a bilayer of HfSSe (S-Hf-Se from the bottom) on GaSe in AbbA CaB stacking, sites lettered from the bottom, anions in capitals, strained to a common lattice by rev-vdW-DF2 (remark: not checked against measurements) => VBM relative to the vacuum level above -5.982 eV, E_CBM w.r.t. the vacuum above the top surface -5.196 eV
H-covered Si(110) with one adatom bound to each topmost Si, etch step (*Si)(*SiH)2Si• + CF4(g) → (*Si)(*SiH)2SiF + CF3(g) (the dangling bond taking F from CF4), 1.25 nm² surface cell by HSE06-D3(BJ)//r2SCAN+rVV10 (remark: its k-points omit Γ, so the gap may be too wide) => calculated energy gap Eg of the thin slab with its surface states prior to the reaction 1.57 eV, pre-reaction highest occupied energy level of the slab with respect to vacuum -5.28 eV, lowest unoccupied level of the slab relative to the vacuum level before reaction -3.71 eV, calculated band gap of the thin slab at the transition state, including surface states 1.32 eV, calculated electronic gap of the thin product slab (surface states included, no gas-phase products present) 2.51 eV, highest occupied orbital energy ε_HOMO of the slab relative to E_vac (post-step, any volatile product removed) -5.69 eV
the reaction Mo((CH3)3CN)2(N(CH3)2)2* → Mo((CH3)3CN)2(CH3NCH2)(N(CH3)2)* + H* on Mo(110) precovered with 4.6 CN per nm², 1.75 nm² cell by RPBE//rev-vdW-DF2 (remark: this method puts whole depositions too far uphill; the surface itself rearranges; the layer rearranges into a higher form than its reference, and a lower one may exist) => reaction energy relative to isolated adsorbed species, without coadsorbate interactions -0.82 eV
bare MgO(100), surface Mg atom (bonded to 5 O, and to N of the adsorbate; 0.1 Å above the adsorbate-free surface's top heavy atom) beside intact adsorbed SiH3(NMe2), coverage 0.71 per nm² by r2SCAN on r2SCAN+rVV10 geometries => ground-state QTAIM charge of Mg 1.68 e, Mg Bader charge (core-hole state, incl. hole charge) 2.25 e